Calculated properties

crystal, system, method, remark, work function difference (coated minus uncoated) [eV]
bare (111)-oriented platinum surface, "ordered monolayer of the alcohol C8H18O (R-OH → RO* + ½ H2, R = octyl), 3.75 molecules per nm², 1 per cell", rev-vdW-DF2, this kind of calculation missed its lab check; such changes were mostly too negative, -1.11
bare (111)-oriented rhodium surface, "ordered monolayer of the phosphonic acid C8H19O3P (R-PO(OH)2 → RPO3H* + ½ H2, R = octyl), 3.22 molecules per nm², 1 per cell", rev-vdW-DF2, this kind of calculation missed its lab check; such changes were mostly too negative, -1.44